{"compound": "Mn₃NiO₈", "space_group": "#166", "method": "r2SCAN+U", "largest atomic moment [μB]": 2.69, "magnetisation [T]": 0.00, "lead of parallel spins over the best other order [meV per magnetic atom]": -3}
{"compound": "PaNi2B2C", "space_group": "I4/mmm", "method": "r2SCAN meta-GGA", "net magnetic moment [μB/atom]": 0.00}
{"compound": "AlMnO₄V", "space_group": "#74", "method": "r2SCAN+U", "theoretical band gap [eV]": 0.97}
{"compound": "AlBaHSi", "space_group": "#156", "method": "r2SCAN meta-GGA", "density [g/cm³]": 3.78, "energy above competing phases [meV/atom]": -75, "cohesive energy [eV/atom]": 3.70}
{"compound": "Ir₆MoSn", "space_group": "#187", "method": "DFT (PBE)", "formation energy [eV/atom]": -0.11}
{"compound": "F₇IMn", "space_group": "#12", "method": "r2SCAN meta-GGA", "density [g/cm³]": 3.89, "energy above competing phases [meV/atom]": 163, "cohesive energy [eV/atom]": 3.18}
{"compound": "cubic CoO", "space_group": "#225", "method": "r2SCAN+rVV10", "largest atomic moment [μB]": 2.50, "magnetisation [T]": 0.00, "observed": "ordered moment = 3.8 μB (NaCl type, for Co, extrapolated to 0 K)"}
{"compound": "MnGeO4", "space_group": "Pnc2", "method": "r2SCAN meta-GGA", "density [g/cm³]": 5.82, "energy above competing phases [meV/atom]": 33, "cohesive energy [eV/atom]": 4.96}